DFT results

Sc6CoSn2 (P-62m, hexagonal) by DFT (r2SCAN) -> formation energy from the elements -0.49 eV per atom
C16H14N2O (P21/m, monoclinic) by hybrid DFT (HSE06) -> calculated bandgap energy 2.41 eV
Ba2Sr2Bi2S (I4/mmm, tetragonal) by r2SCAN with spin–orbit coupling -> r2SCAN gap with SOC 0.47 eV
Mo5Mn (Cmmm, orthorhombic) by DFT (r2SCAN) -> spectral width of the hyperbolic regime 0.00 eV, average interband dielectric loss factor ε″ over the 800–2500 nm band 59